{"compound": "hydroxylated (-111) facet of m-HfO2 bearing 2.3 terminal and 2.3 bridging OH groups plus 2.3 adsorbed H2O per nm²", "system": "O atom (in C5H7O2; bonded to C; accepting 3 H bonds from O) of reacted acetylacetone (enol) (split into C5H7O2 (on Hf) and H (on O)), coverage 0.76 per nm²", "method": "r2SCAN ΔSCF on r2SCAN+rVV10 geometries", "remark": "its lab check passed, but had no case like this; other products may be lower", "EB(O 1s) (adsorbate-free surface E_vac = 0, calibrated to one experimental line) [eV]": 536.21, "oxygen 1s core-electron binding energy shift (ΔCEBE) from the same level in the substrate [eV]": 1.48, "initial-state contribution to the O 1s core-level shift relative to the substrate peak [eV]": 0.72, "final-state relaxation term in BE(O 1s) − BE(substrate O 1s) [eV]": 0.76}
{"compound": "α-cristobalite SiO2(101) with 4.9 Q³ silanols/nm²", "system": "O atom (bonded to C and Zr; one of 4 alike) of intact adsorbed Zr(OiPr)4, coverage 0.61 per nm²", "method": "r2SCAN ΔSCF on r2SCAN+rVV10 geometries", "remark": "its lab check passed, but had no case like this; at best metastable, as a reacted form is lower", "EB(O 1s) (adsorbate-free surface E_vac = 0, calibrated to one experimental line) [eV]": 536.14, "oxygen 1s core-electron binding energy shift (ΔCEBE) from the same level in the substrate [eV]": -1.83, "initial-state contribution to the O 1s core-level shift relative to the substrate peak [eV]": -1.07, "final-state relaxation term in BE(O 1s) − BE(substrate O 1s) [eV]": -0.76}